Simulation summary

B11 TiCu was studied in LDA, where its N(E) within ~0.2 eV of EF equals 0.622 states/eV per atom and its average vF equals 3.872 10⁵ m/s.
Within HSE06, Nb3W2Mo (Amm2, No. 38) is found to have a N(E) within ~0.2 eV of EF of 0.610 states/eV per atom.
Within optB88-vdW, ordered Sn0.25Ge0.75 (R3m, No. 160) ((0001)-plane biaxial strain: +1%, cell clamped out of plane) is found to have a N(E) within ~0.2 eV of EF of 0.097 states/eV per atom, an E_strain of 2.226 meV/atom and an average in-plane normal stress (+ tensile, − compressive) of 1.187 GPa.
Within PBEsol, MgZr (P4/nmm, No. 129) is found to have a N(E) within ~0.2 eV of EF of 0.641 states/eV per atom, an average vF of 4.324 10⁵ m/s, a free-carrier plasma energy averaged over all directions of 4.312 eV, a Drude plasma frequency for light polarized in the basal plane of 4.582 eV, an intraband plasma frequency ωp (E ∥ c) of 3.713 eV and a direction-averaged ρλ of 14.42 10⁻¹⁶ Ω m².
Hf3TaO (Pm-3m, No. 221) (+3% uniaxial deformation along [110]) was studied in PBEsol, where its N(E) within ~0.2 eV of EF equals 0.568 states/eV per atom, its E_strain equals 9.802 meV/atom and its σ (uniaxial, tension positive) equals 6.005 GPa.
Hf3TaCN3 (Pmm2, No. 25) was studied in HISS (remark: doubtful: the k-mesh, or the interpolation on it, may be too coarse), where its N(E) within ~0.2 eV of EF equals 0.228 states/eV per atom.
Within TPSS, LaYAgZn (P4mm, No. 99) is found to have a N(E) within ~0.2 eV of EF of 1.021 states/eV per atom and an average vF of 2.591 10⁵ m/s.
Within PBEsol, Hf4InGeN2 (P-6m2, No. 187) (constrained to the Hf4InSnN2 lattice) is found to have a N(E) within ~0.2 eV of EF of 0.371 states/eV per atom.
Co4Zn (I4/m, No. 87) (P = 16 GPa) was studied in PBEsol, where its N(E) within ~0.2 eV of EF equals 1.118 states/eV per atom, its degree of spin polarisation around EF equals -63.08 % and its maximum local spin moment equals 1.444 μ_B.
TaAu (P4/nmm, No. 129) (+1.2% uniaxial deformation along [100]) was studied in PBEsol, where its N(E) within ~0.2 eV of EF equals 0.757 states/eV per atom, its average vF equals 5.221 10⁵ m/s, its E_strain equals 1.728 meV/atom and its σ (uniaxial, tension positive) equals 2.186 GPa.
InGa2N2As (P3m1) was studied in LDA, where its N(E) within ~0.2 eV of EF equals 0.095 states/eV per atom.
YIrAl2 (Cmcm, No. 63) was studied in LDA, where its N(E) within ~0.2 eV of EF equals 0.633 states/eV per atom.
MgLaAg2Al (I-4m2, No. 119) (constrained to the MgLaCu2Al lattice) was studied in PBEsol+SOC, where its N(E) within ~0.2 eV of EF equals 0.794 states/eV per atom.
YFe2SiP (I4mm) was studied in PBEsol, where its N(E) within ~0.2 eV of EF equals 0.548 states/eV per atom, its Hill shear modulus equals 113.9 GPa, its aggregate Young's modulus Y (VRH) equals 278.6 GPa, its second-order elastic constant C11 equals 322.9 GPa, its second-order elastic constant C12 equals 108.5 GPa and its second-order elastic constant C13 equals 100.6 GPa.
TiIrCuAl6 (P4mm, No. 99) was studied in LDA, where its N(E) within ~0.2 eV of EF equals 0.410 states/eV per atom.
MoPt3 (Pm-3m, No. 221) (constrained to the CrPt3 lattice) was studied in PBEsol, where its N(E) within ~0.2 eV of EF equals 1.284 states/eV per atom, its average vF equals 3.165 10⁵ m/s, its degree of spin polarisation around EF equals 0.31 % and its maximum local spin moment equals 0.780 μ_B.
ZrZnSb2 (Amm2, No. 38) was studied in HSE06, where its N(E) within ~0.2 eV of EF equals 0.481 states/eV per atom.
Cu3Au-type NbIr3 (+2% uniaxial deformation along [110]) was studied in PBEsol, where its N(E) within ~0.2 eV of EF equals 0.405 states/eV per atom, its average vF equals 6.012 10⁵ m/s, its E_strain equals 9.787 meV/atom and its σ (uniaxial, tension positive) equals 10.45 GPa.
Within optB88-vdW, Ga3AlN3As (P3m1, No. 156) ([1-100], [11-20] shear strain component = +3.6%) is found to have a N(E) within ~0.2 eV of EF of 0.121 states/eV per atom.
Within AM05, HfNbN2 (P-3m1, No. 164) (constrained to the HfZrN2 lattice) is found to have a N(E) within ~0.2 eV of EF of 0.250 states/eV per atom.
Ni2C (P-62m) was studied in N12, where its N(E) within ~0.2 eV of EF equals 0.379 states/eV per atom.
Within HSE06, CaCuRuGe2 (I-4m2, No. 119) is found to have a N(E) within ~0.2 eV of EF of 0.467 states/eV per atom.
MgZr2Ge (P4/mmm, No. 123) was studied in PBEsol, where its N(E) within ~0.2 eV of EF equals 0.808 states/eV per atom, its average vF equals 3.855 10⁵ m/s, its Hill shear modulus equals 46.43 GPa, its aggregate Young's modulus Y (VRH) equals 120.5 GPa, its second-order elastic constant C11 equals 135.9 GPa and its second-order elastic constant C12 equals 83.19 GPa.
TaMn4Rh (F-43m, No. 216) was studied in WC (remark: doubtful: the average over energy may be far from the value at the Fermi level itself, and can even change the other way), where its N(E) within ~0.2 eV of EF equals 0.990 states/eV per atom.
Within rSCAN, Ba2IrCu (R3m, No. 160) is found to have a N(E) within ~0.2 eV of EF of 0.470 states/eV per atom and an average vF of 3.024 10⁵ m/s.
YNi4Ga (Cmmm, No. 65) was studied in r2SCAN+rVV10, where its N(E) within ~0.2 eV of EF equals 0.534 states/eV per atom.
MnRuBi4 (P2/m, No. 10) was studied in vdW-DF-cx (remark: not the ground state), where its N(E) within ~0.2 eV of EF equals 0.621 states/eV per atom, its degree of spin polarisation around EF equals -42.96 % and its maximum local spin moment equals 2.605 μ_B.
Within r2SCAN, HfNbSiN (R3m, No. 160) is found to have a N(E) within ~0.2 eV of EF of 0.242 states/eV per atom, an average vF of 3.866 10⁵ m/s, a free-carrier plasma energy averaged over all directions of 2.611 eV, a Drude plasma frequency for light polarized in the basal plane of 2.820 eV, an intraband plasma frequency ωp (E ∥ c) of 2.132 eV and a direction-averaged ρλ of 33.05 10⁻¹⁶ Ω m².
Within r2SCAN, Ta2RuAl3 (R-3m, No. 166) (constrained to the Hf2RuAl3 lattice) is found to have a N(E) within ~0.2 eV of EF of 0.714 states/eV per atom, a free-carrier plasma energy averaged over all directions of 3.859 eV, a Drude plasma frequency for light polarized in the basal plane of 4.030 eV, an intraband plasma frequency ωp (E ∥ c) of 3.491 eV, a direction-averaged ρλ of 12.99 10⁻¹⁶ Ω m² and a product of resistivity and electron mean free path in the ab plane of 11.80 10⁻¹⁶ Ω m².
Within LAK, Ti2FeIr2PdAl2 (P-4m2, No. 115) (-2% (001) biaxial strain) is found to have a N(E) within ~0.2 eV of EF of 0.377 states/eV per atom, a degree of spin polarisation around EF of 27.15 % and a maximum local spin moment of 1.778 μ_B.
Within PBEsol+SOC, Mg2TiTaN4 (P2/m, No. 10) is found to have a N(E) within ~0.2 eV of EF of 0.247 states/eV per atom.
2H-tantalum disulfide (P63/mmc, No. 194) (ε = +3% along [1-100], all other strain components zero) was studied in r2SCAN, where its N(E) within ~0.2 eV of EF equals 0.801 states/eV per atom.